With PBE, we obtain for SmRhSe (space group F-43m) a formation energy of -1.0 eV/atom.
Calculations on TlHg<sub>3</sub>O<sub>2</sub>F<sub>3</sub> (space group C2) with r2SCAN+rVV10 yield a formation energy of -1.2 eV/atom.
With r²SCAN, we obtain for Li<sub>7</sub>DyS<sub>5</sub> (space group P2/m) a formation energy of -1.7 eV/atom.
Calculations on Na<sub>3</sub>LiBa (space group I4mm) with r²SCAN yield a formation energy of 0.0 eV/atom.
With r²SCAN, we obtain for YPt<sub>4</sub>Al<sub>4</sub> (space group P4/nmm) a formation energy of -1.1 eV/atom.
Calculations on Sc<sub>6</sub>Hg<sub>2</sub>B (space group P-3m1) with r²SCAN yield a formation energy of -0.3 eV/atom.
Calculations on CaFe3O6 (space group C2/m) with r2SCAN+U yield a formation energy of -1.9 eV/atom.
In the lab, K2PdCl6 (Fm-3m) shows a formation enthalpy of -1187 kJ/mol, or -1.367 eV/atom (single crystal, 298 K). Calculations on K2PdCl6 (space group P4/mnc) with PBE yield a formation energy of -1.2 eV/atom.
Calculations on CsGaSnTe4 (space group I222) with r2SCAN+rVV10 yield a formation energy of -0.6 eV/atom.
With r²SCAN, we obtain for Mg<sub>2</sub>WMoO<sub>8</sub> (space group C2) (ISPIN = 1) a formation energy of -2.5 eV/atom.
Calculations on Cs<sub>2</sub>BaBr<sub>4</sub> (space group Pbam) with r2SCAN+rVV10 yield a formation energy of -2.2 eV/atom.
Calculations on Cs<sub>4</sub>Rb<sub>3</sub>Ni<sub>2</sub>F<sub>11</sub> (space group I4mm) with r2SCAN+U yield a formation energy of -2.8 eV/atom.
Calculations on MgTa<sub>2</sub>O<sub>6</sub> (space group Cmmm) with r²SCAN yield a formation energy of -3.1 eV/atom.
Calculations on Zr<sub>5</sub>Si<sub>3</sub>C (space group P6<sub>3</sub>/mcm) with r²SCAN yield a formation energy of -0.9 eV/atom.
Calculations on Sc<sub>2</sub>CuGa<sub>8</sub> (space group P4/mmm) with r²SCAN yield a formation energy of -0.4 eV/atom.
Calculations on Li<sub>2</sub>VBeH<sub>6</sub> (space group P2<sub>1</sub>) with r²SCAN yield a formation energy of -0.3 eV/atom.
With r²SCAN, we obtain for MnNi2Cd (space group Fm-3m) a formation energy of -0.1 eV/atom.
With r²SCAN, we obtain for Ni<sub>3</sub>InAlSe<sub>2</sub> (space group R-3m) a formation energy of -0.3 eV/atom.
With r²SCAN, we obtain for Cr<sub>2</sub>TeS<sub>2</sub> (space group P-1) a formation energy of -0.8 eV/atom.
With r2SCANh, we obtain for Mg<sub>2</sub>HfTiO<sub>6</sub> (space group R3) a formation energy of -3.3 eV/atom.
With PBE, we obtain for Pt<sub>8</sub>B<sub>7</sub> (space group Cm) a formation energy of -0.2 eV/atom.
Calculations on ZnBe<sub>3</sub>O<sub>4</sub> (space group P6<sub>3</sub>mc) with r²SCAN yield a formation energy of -2.6 eV/atom.
With r²SCAN, we obtain for NaFeCr<sub>2</sub>O<sub>8</sub> (space group C2/m) a formation energy of -1.9 eV/atom.
In the lab, CoCl2(H2O)2 (C2/m) shows a formation enthalpy of -220.6 kcal/mol (298.15 K). Calculations on CoCl<sub>2</sub>·2H<sub>2</sub>O (space group Immm) with PBE yield a formation energy of -0.9 eV/atom.
Calculations on Cd<sub>2</sub>AsCl<sub>2</sub> (space group P2<sub>1</sub>/c) with r2SCAN+rVV10 yield a formation energy of -0.9 eV/atom.
Calculations on Li2Ni3O5 (space group C2/m) with r2SCAN+U yield a formation energy of -1.4 eV/atom.
With r2SCAN+U, we obtain for Cr5F13 (space group C2/m) a formation energy of -2.9 eV/atom.
Calculations on LaCoC<sub>2</sub> (space group Cc) with r²SCAN yield a formation energy of -0.3 eV/atom.
With r2SCAN+rVV10, we obtain for LiTi<sub>3</sub>As<sub>2</sub>Te<sub>2</sub> (space group R-3m) a formation energy of -1.0 eV/atom.
With r2SCAN+rVV10, we obtain for Na<sub>2</sub>Sn(OH)<sub>6</sub> (space group R-3) a formation energy of -1.5 eV/atom.
With r2SCAN+U, we obtain for Fe<sub>2</sub>V<sub>2</sub>O<sub>5</sub>F<sub>3</sub> (space group Amm2) a formation energy of -2.3 eV/atom.
Calculations on BiXeF7 (space group P21/m) with r²SCAN yield a formation energy of -1.5 eV/atom.